Calculated properties

The (110) surface plane of ZrAg2In (space group No. 99) (6.8 Å slab) was studied in DFT-HSE06, where its E_vac − E_F equals 4.09 eV.
Within DFT (LDA), the (100) surface plane of In2SnTeO8 (space group No. 65) (10.0 Å slab) is found to have an E_vac − E_F of 7.46 eV.
Within DFT-HSE06, the (001) surface plane of Co2Cu5 (space group No. 12) (7.6 Å slab) is found to have an E_vac − E_F of 4.28 eV.
Within DFT-HSE06, the (100) surface of SrPt2CuGa (space group I-4m2) (6.3 Å film) (remark: doubtful) is found to have an E_vac − E_F of 3.63 eV.
Within DFT-HSE06, the (110) surface of half-Heusler MgPdSb (space group F-43m) (15.5 Å film) is found to have an E_vac − E_F of 4.48 eV.
The (100) surface plane of MnPt7Si2 (space group No. 139) (7.9 Å slab) was studied in r2SCAN+rVV10 (remark: not the ground state), where its E_vac − E_F equals 5.14 eV.
Within DFT-PBEsol, the (100) surface plane of NbZnGa (space group No. 129) (9.2 Å slab) is found to have an E_vac − E_F of 4.45 eV.
The (110) surface of CdSn3Se4 (space group P4/mmm) (14.7 Å film) was studied in optPBE-vdW, where its E_vac − E_F equals 4.23 eV.
Within HISS, the (101) surface plane of CaV2Ga4 (space group No. 139) (12.1 Å slab) is found to have an E_vac − E_F of 4.77 eV.
The (10-10) surface of Y6MoSb2 (space group P-62m) (7.0 Å film) was studied in DFT (LDA), where its E_vac − E_F equals 3.24 eV.
Within DFT-HSE06, the (010) surface plane of NbRuP (space group No. 62) (5.6 Å slab) is found to have an E_vac − E_F of 4.42 eV.
Within DFT-HSE06, the (10-10) surface of CrIr5 (space group P-62m) (4.1 Å film) (remark: doubtful) is found to have an E_vac − E_F of 4.97 eV.
Within DFT-r2SCAN, the (001) surface plane of BaPdGe (space group No. 198) (13.5 Å slab) is found to have an E_vac − E_F of 2.97 eV.
Within mTASK, the (010) surface plane of ZrSb (space group No. 63) (5.2 Å slab) is found to have an E_vac − E_F of 4.22 eV.
Within MVS, the (100) surface plane of YTi2Ir2 (space group No. 139) (6.3 Å slab) is found to have an E_vac − E_F of 3.88 eV.
Within rev-vdW-DF2, an isolated sheet of HfZr2NbS8 (space group No. 12) (thickness 1 layer) is found to have an E_vac − E_F of 5.67 eV.
Within optB88-vdW, the (001) surface plane of TiTaB3 (space group No. 63) (10.7 Å slab) is found to have an E_vac − E_F of 4.30 eV.
The (010) surface plane of AuAl (space group No. 62) (3.5 Å slab) was studied in MGGAC, where its E_vac − E_F equals 4.46 eV.
The (110) surface plane of LiNbFeSn (space group No. 216) (6.5 Å slab) was studied in DFT-PBEsol (remark: doubtful), where its E_vac − E_F equals 3.72 eV.
The (100) surface of BaMg2Ge2 (space group I4/mmm) (4.6 Å film) was studied in DFT-r2SCAN, where its E_vac − E_F equals 2.63 eV.
Within DFT-HSE06, the (001) surface plane of InSn2 (space group No. 139) (7.4 Å slab) is found to have an E_vac − E_F of 3.99 eV.
A (0001)-oriented film of Mn2Ga2Sn (thickness t ≈ 15 Å (ordered-cell indices), Cd substitution at the outermost Ga sites) was studied in DFT-PBEsol, where its E_vac − E_F equals 3.94 eV.
Within DFT-HSE06, the (010) surface plane of TiMo11 (space group No. 65) (6.6 Å slab) is found to have an E_vac − E_F of 4.83 eV.
Within DFT-r2SCAN, a (010)-oriented film of Ca6Pd5Ag (approx. thickness: 15 Å, orientation: {110} (parent cubic basis), substitution: La for outermost Ca) is found to have an E_vac − E_F of 2.72 eV.
The (101) surface plane of Ba3Sr4 (space group No. 139) (4.7 Å slab) was studied in vdW-DF3-opt1 (remark: doubtful), where its E_vac − E_F equals 2.53 eV.
The (110) surface of Ta2Co2AlSb (space group I-42d) (10.2 Å film) was studied in optPBE-vdW, where its E_vac − E_F equals 4.48 eV.
The (100) surface of Co2WSi2 (space group I4/mmm) (5.3 Å film) was studied in r2SCAN+rVV10, where its E_vac − E_F equals 4.93 eV.
A sheet of FePbO3 (space group R-3) (1 layer) was studied in r2SCAN+rVV10, where its E_vac − E_F equals 3.99 eV.
Within DFT-r2SCAN, the (101) surface plane of V3B2 (space group No. 127) (6.6 Å slab) is found to have an E_vac − E_F of 3.85 eV.
Within DFT-PBEsol, a (110) film of NbRuRhAl (about 8 Å thick, with Ti for the outermost Al) is found to have an E_vac − E_F of 4.63 eV.
Within DFT-r2SCAN, the (100) surface plane of Pt7Sn3 (space group No. 12) (15.2 Å slab) is found to have an E_vac − E_F of 4.52 eV.
Within DFT (LDA), the (110) surface plane of MoIr3Al2 (space group No. 123) (10.2 Å slab) is found to have an E_vac − E_F of 5.11 eV.